DFT results

According to DD-PBE0 on HSE06 geometries, S at the O position adjacent to a missing O atom (S_O–v_O) in zinc(II) oxide (charge +1, spin 1/2, about Cs symmetry, nucleus: Zn with 2 O at 1.93 Å and 1 S at 2.24 Å, with the most spin) (remark: this charge is never the stable one; the isotropic part lacks core polarization) has a ⁶⁷Zn Fermi contact parameter a of 97.9 MHz and a Zn-67 anisotropic HFCC A_dip (A∥ = A_iso + 2A_dip) of 8.21 MHz.